First-principles data

Within r2SCAN meta-GGA, SnCoHfLi in F-43m is found to have an average Li Bader charge of 0.82 e, an average Hf Bader charge of 1.26 e, an average Co Bader charge of -1.30 e and an average Sn Bader charge of -0.77 e.